We ran PBEsol + Boltzmann transport with a constant mean free path on LaAu (space group Pnma) (crystal structure from r²SCAN, cell edges b, c, a in order of increasing length) (remark: not checked against measurements) and found that its relative resistivity change in a transverse magnetic field (orbital effect, averaged over three axes, B times mean free path of 100 T nm) is 4.8 %, its relative resistivity change in a transverse magnetic field (orbital effect, averaged over three axes, B times mean free path of 1000 T nm) is 110 %, its orbital magnetoresistance with field parallel to current (average of three axes, B times mean free path = 100 T nm) is 2.0 % and its orbital magnetoresistance with field parallel to current (average of three axes, B times mean free path = 1000 T nm) is 29 %.
When Sc2Rh5GaB2 (space group P4/mbm) (r2SCAN structure) is calculated with r2SCAN + SOC + Boltzmann transport with a constant mean free path (remark: not checked against measurements), the relative resistivity change in a transverse magnetic field (orbital effect, averaged over three axes, B times mean free path of 100 T nm) is 3.8 %, the relative resistivity change in a transverse magnetic field (orbital effect, averaged over three axes, B times mean free path of 1000 T nm) is 95 %, the orbital magnetoresistance with field parallel to current (average of three axes, B times mean free path = 100 T nm) is 1.6 % and the orbital magnetoresistance with field parallel to current (average of three axes, B times mean free path = 1000 T nm) is 30 %.
We ran PBEsol + Boltzmann transport with a constant mean free path on L12 LaSn3 (space group Pm-3m) (r2SCAN structure) (remark: not checked against measurements) and found that its relative resistivity change in a transverse magnetic field (orbital effect, averaged over three axes, B times mean free path of 100 T nm) is 2.7 %, its relative resistivity change in a transverse magnetic field (orbital effect, averaged over three axes, B times mean free path of 1000 T nm) is 53 %, its orbital magnetoresistance with field parallel to current (average of three axes, B times mean free path = 100 T nm) is 1.7 % and its orbital magnetoresistance with field parallel to current (average of three axes, B times mean free path = 1000 T nm) is 25 %.
We ran HSE06 + Boltzmann transport with a constant mean free path on rubidium hexabromoantimonate(IV) (Rb2SbBr6) (space group Fm-3m) (r2SCAN-relaxed structure) (remark: not checked against measurements; without dispersion, so weakly bound layers or chains may lie too far apart) and found that its relative resistivity change in a transverse magnetic field (orbital effect, averaged over three axes, B times mean free path of 100 T nm) is 0.23 %, its relative resistivity change in a transverse magnetic field (orbital effect, averaged over three axes, B times mean free path of 1000 T nm) is 15 %, its orbital magnetoresistance with field parallel to current (average of three axes, B times mean free path = 100 T nm) is 0.41 % and its orbital magnetoresistance with field parallel to current (average of three axes, B times mean free path = 1000 T nm) is 19 %.
We ran r2SCAN + SOC + Boltzmann transport with a constant mean free path on ZrIrSi (space group Pnma) (geometry optimized at the r²SCAN level, axis convention b < a < c) (remark: not checked against measurements) and found that its relative resistivity change in a transverse magnetic field (orbital effect, averaged over three axes, B times mean free path of 100 T nm) is 1.5 %, its relative resistivity change in a transverse magnetic field (orbital effect, averaged over three axes, B times mean free path of 1000 T nm) is 45 %, its orbital magnetoresistance with field parallel to current (average of three axes, B times mean free path = 100 T nm) is 0.55 % and its orbital magnetoresistance with field parallel to current (average of three axes, B times mean free path = 1000 T nm) is 13 %.
When KPb2 (space group P63/mmc) (r2SCAN-relaxed structure) is calculated with HSE06 + Boltzmann transport with a constant mean free path (remark: not checked against measurements), the relative resistivity change in a transverse magnetic field (orbital effect, averaged over three axes, B times mean free path of 100 T nm) is 2.4 %, the relative resistivity change in a transverse magnetic field (orbital effect, averaged over three axes, B times mean free path of 1000 T nm) is 58 %, the orbital magnetoresistance with field parallel to current (average of three axes, B times mean free path = 100 T nm) is 0.73 % and the orbital magnetoresistance with field parallel to current (average of three axes, B times mean free path = 1000 T nm) is 15 %.
We ran r2SCAN + SOC + Boltzmann transport with a constant mean free path on NbRuP (space group Pnma) (geometry optimized at the r²SCAN level, axis convention b < a < c) (remark: not checked against measurements) and found that its relative resistivity change in a transverse magnetic field (orbital effect, averaged over three axes, B times mean free path of 100 T nm) is 2.2 %, its relative resistivity change in a transverse magnetic field (orbital effect, averaged over three axes, B times mean free path of 1000 T nm) is 72 %, its orbital magnetoresistance with field parallel to current (average of three axes, B times mean free path = 100 T nm) is 0.55 % and its orbital magnetoresistance with field parallel to current (average of three axes, B times mean free path = 1000 T nm) is 11 %.
We ran r2SCAN + SOC + Boltzmann transport with a constant mean free path on Pt7Cu (space group Fm-3m) (r2SCAN-relaxed structure) (remark: not checked against measurements) and found that its relative resistivity change in a transverse magnetic field (orbital effect, averaged over three axes, B times mean free path of 100 T nm) is 2.7 %, its relative resistivity change in a transverse magnetic field (orbital effect, averaged over three axes, B times mean free path of 1000 T nm) is 54 %, its orbital magnetoresistance with field parallel to current (average of three axes, B times mean free path = 100 T nm) is 1.6 % and its orbital magnetoresistance with field parallel to current (average of three axes, B times mean free path = 1000 T nm) is 37 %.
When Rb2Hg7 (space group P-3m1) (r2SCAN-relaxed structure) is calculated with LAK + Boltzmann transport with a constant mean free path (remark: not checked against measurements), the relative resistivity change in a transverse magnetic field (orbital effect, averaged over three axes, B times mean free path of 100 T nm) is 2.9 %, the relative resistivity change in a transverse magnetic field (orbital effect, averaged over three axes, B times mean free path of 1000 T nm) is 64 %, the orbital magnetoresistance with field parallel to current (average of three axes, B times mean free path = 100 T nm) is 1.1 % and the orbital magnetoresistance with field parallel to current (average of three axes, B times mean free path = 1000 T nm) is 22 %.
We ran r2SCAN + SOC + Boltzmann transport with a constant mean free path on cubic rhenium(VI) oxide (r2SCAN-relaxed structure) (remark: not checked against measurements) and found that its relative resistivity change in a transverse magnetic field (orbital effect, averaged over three axes, B times mean free path of 100 T nm) is 0.23 %, its relative resistivity change in a transverse magnetic field (orbital effect, averaged over three axes, B times mean free path of 1000 T nm) is 11 %, its orbital magnetoresistance with field parallel to current (average of three axes, B times mean free path = 100 T nm) is 0.030 % and its orbital magnetoresistance with field parallel to current (average of three axes, B times mean free path = 1000 T nm) is 0.91 %.
When Re7B3 (space group P63mc) (r2SCAN-relaxed structure) is calculated with r2SCAN + Boltzmann transport with a constant mean free path (remark: not checked against measurements), the relative resistivity change in a transverse magnetic field (orbital effect, averaged over three axes, B times mean free path of 100 T nm) is 2.0 %, the relative resistivity change in a transverse magnetic field (orbital effect, averaged over three axes, B times mean free path of 1000 T nm) is 48 %, the orbital magnetoresistance with field parallel to current (average of three axes, B times mean free path = 100 T nm) is 0.72 % and the orbital magnetoresistance with field parallel to current (average of three axes, B times mean free path = 1000 T nm) is 14 %.
When YNiGe (space group Pnma) (geometry optimized at the r²SCAN level, axis convention b < a < c) is calculated with HSE06 + Boltzmann transport with a constant mean free path (remark: not checked against measurements), the relative resistivity change in a transverse magnetic field (orbital effect, averaged over three axes, B times mean free path of 100 T nm) is 2.0 %, the relative resistivity change in a transverse magnetic field (orbital effect, averaged over three axes, B times mean free path of 1000 T nm) is 43 %, the orbital magnetoresistance with field parallel to current (average of three axes, B times mean free path = 100 T nm) is 1.2 % and the orbital magnetoresistance with field parallel to current (average of three axes, B times mean free path = 1000 T nm) is 22 %.
When YNiSi (space group Pnma) (geometry optimized at the r²SCAN level, axis convention b < a < c) is calculated with r2SCAN + SOC + Boltzmann transport with a constant mean free path (remark: not checked against measurements), the relative resistivity change in a transverse magnetic field (orbital effect, averaged over three axes, B times mean free path of 100 T nm) is 3.1 %, the relative resistivity change in a transverse magnetic field (orbital effect, averaged over three axes, B times mean free path of 1000 T nm) is 70 %, the orbital magnetoresistance with field parallel to current (average of three axes, B times mean free path = 100 T nm) is 1.2 % and the orbital magnetoresistance with field parallel to current (average of three axes, B times mean free path = 1000 T nm) is 19 %.
We ran PBEsol + Boltzmann transport with a constant mean free path on NbReSi (space group Ima2) (relaxed using the r2SCAN functional, c the shortest axis and b the longest) (remark: not checked against measurements) and found that its relative resistivity change in a transverse magnetic field (orbital effect, averaged over three axes, B times mean free path of 100 T nm) is 2.4 %, its relative resistivity change in a transverse magnetic field (orbital effect, averaged over three axes, B times mean free path of 1000 T nm) is 70 %, its orbital magnetoresistance with field parallel to current (average of three axes, B times mean free path = 100 T nm) is 0.92 % and its orbital magnetoresistance with field parallel to current (average of three axes, B times mean free path = 1000 T nm) is 18 %.
We ran HSE06 + Boltzmann transport with a constant mean free path on TaRhTe4 (space group Pmn21) (r2SCAN-relaxed structure, a < b < c) (remark: not checked against measurements; without dispersion, so weakly bound layers or chains may lie too far apart; its Fermi surface is small, so slight doping could change this greatly; this method found a gap on its coarse mesh, which may be false) and found that its relative resistivity change in a transverse magnetic field (orbital effect, averaged over three axes, B times mean free path of 100 T nm) is 7.0 %, its relative resistivity change in a transverse magnetic field (orbital effect, averaged over three axes, B times mean free path of 1000 T nm) is 210 %, its orbital magnetoresistance with field parallel to current (average of three axes, B times mean free path = 100 T nm) is 2.6 % and its orbital magnetoresistance with field parallel to current (average of three axes, B times mean free path = 1000 T nm) is 12 %.
We ran HSE06 + Boltzmann transport with a constant mean free path on Sc2MgGa2 (space group P4/mbm) (r2SCAN-relaxed structure) (remark: not checked against measurements) and found that its relative resistivity change in a transverse magnetic field (orbital effect, averaged over three axes, B times mean free path of 100 T nm) is 2.1 %, its relative resistivity change in a transverse magnetic field (orbital effect, averaged over three axes, B times mean free path of 1000 T nm) is 42 %, its orbital magnetoresistance with field parallel to current (average of three axes, B times mean free path = 100 T nm) is 1.1 % and its orbital magnetoresistance with field parallel to current (average of three axes, B times mean free path = 1000 T nm) is 20 %.
When Mn5Si3-type Zr5Si3 (space group P63/mcm) (r2SCAN structure) is calculated with PBEsol + Boltzmann transport with a constant mean free path (remark: not checked against measurements), the relative resistivity change in a transverse magnetic field (orbital effect, averaged over three axes, B times mean free path of 100 T nm) is 1.6 %, the relative resistivity change in a transverse magnetic field (orbital effect, averaged over three axes, B times mean free path of 1000 T nm) is 35 %, the orbital magnetoresistance with field parallel to current (average of three axes, B times mean free path = 100 T nm) is 0.60 % and the orbital magnetoresistance with field parallel to current (average of three axes, B times mean free path = 1000 T nm) is 9.6 %.
When ZrRu3C (space group Pm-3m) (r2SCAN-relaxed structure) is calculated with r2SCAN + Boltzmann transport with a constant mean free path (remark: not checked against measurements), the relative resistivity change in a transverse magnetic field (orbital effect, averaged over three axes, B times mean free path of 100 T nm) is 0.37 %, the relative resistivity change in a transverse magnetic field (orbital effect, averaged over three axes, B times mean free path of 1000 T nm) is 24 %, the orbital magnetoresistance with field parallel to current (average of three axes, B times mean free path = 100 T nm) is 0.027 % and the orbital magnetoresistance with field parallel to current (average of three axes, B times mean free path = 1000 T nm) is 0.87 %.
When orthorhombic ruthenium diboride (r2SCAN-relaxed structure, a < c < b) is calculated with r2SCAN + Boltzmann transport with a constant mean free path (remark: not checked against measurements), the relative resistivity change in a transverse magnetic field (orbital effect, averaged over three axes, B times mean free path of 100 T nm) is 0.54 %, the relative resistivity change in a transverse magnetic field (orbital effect, averaged over three axes, B times mean free path of 1000 T nm) is 24 %, the orbital magnetoresistance with field parallel to current (average of three axes, B times mean free path = 100 T nm) is 0.14 % and the orbital magnetoresistance with field parallel to current (average of three axes, B times mean free path = 1000 T nm) is 4.3 %.
We ran PBEsol + Boltzmann transport with a constant mean free path on Pd5As (space group C2/m) (r2SCAN-relaxed structure, a < b < c) (remark: not checked against measurements) and found that its relative resistivity change in a transverse magnetic field (orbital effect, averaged over three axes, B times mean free path of 100 T nm) is 2.1 %, its relative resistivity change in a transverse magnetic field (orbital effect, averaged over three axes, B times mean free path of 1000 T nm) is 49 %, its orbital magnetoresistance with field parallel to current (average of three axes, B times mean free path = 100 T nm) is 1.2 % and its orbital magnetoresistance with field parallel to current (average of three axes, B times mean free path = 1000 T nm) is 27 %.
When yttrium disilicide (YSi2) (space group P6/mmm) (r2SCAN-relaxed structure) is calculated with r2SCAN + Boltzmann transport with a constant mean free path (remark: not checked against measurements; the lattice has imaginary phonons at 295 K in one or more functionals), the relative resistivity change in a transverse magnetic field (orbital effect, averaged over three axes, B times mean free path of 100 T nm) is 1.2 %, the relative resistivity change in a transverse magnetic field (orbital effect, averaged over three axes, B times mean free path of 1000 T nm) is 35 %, the orbital magnetoresistance with field parallel to current (average of three axes, B times mean free path = 100 T nm) is 0.87 % and the orbital magnetoresistance with field parallel to current (average of three axes, B times mean free path = 1000 T nm) is 20 %.
When YPtAs (space group P63/mmc) (r2SCAN-relaxed structure) is calculated with PBEsol + Boltzmann transport with a constant mean free path (remark: not checked against measurements), the relative resistivity change in a transverse magnetic field (orbital effect, averaged over three axes, B times mean free path of 100 T nm) is 1.0 %, the relative resistivity change in a transverse magnetic field (orbital effect, averaged over three axes, B times mean free path of 1000 T nm) is 24 %, the orbital magnetoresistance with field parallel to current (average of three axes, B times mean free path = 100 T nm) is 0.50 % and the orbital magnetoresistance with field parallel to current (average of three axes, B times mean free path = 1000 T nm) is 7.1 %.
When alpha-ditantalum carbide (space group P-3m1) (r2SCAN-relaxed structure) is calculated with HSE06 + Boltzmann transport with a constant mean free path (remark: not checked against measurements), the relative resistivity change in a transverse magnetic field (orbital effect, averaged over three axes, B times mean free path of 100 T nm) is 1.7 %, the relative resistivity change in a transverse magnetic field (orbital effect, averaged over three axes, B times mean free path of 1000 T nm) is 72 %, the orbital magnetoresistance with field parallel to current (average of three axes, B times mean free path = 100 T nm) is 1.2 % and the orbital magnetoresistance with field parallel to current (average of three axes, B times mean free path = 1000 T nm) is 40 %.
We ran r2SCAN + SOC + Boltzmann transport with a constant mean free path on La4Rh3 (space group I-43d) (r2SCAN-relaxed structure) (remark: not checked against measurements) and found that its relative resistivity change in a transverse magnetic field (orbital effect, averaged over three axes, B times mean free path of 100 T nm) is 2.7 %, its relative resistivity change in a transverse magnetic field (orbital effect, averaged over three axes, B times mean free path of 1000 T nm) is 63 %, its orbital magnetoresistance with field parallel to current (average of three axes, B times mean free path = 100 T nm) is 1.7 % and its orbital magnetoresistance with field parallel to current (average of three axes, B times mean free path = 1000 T nm) is 18 %.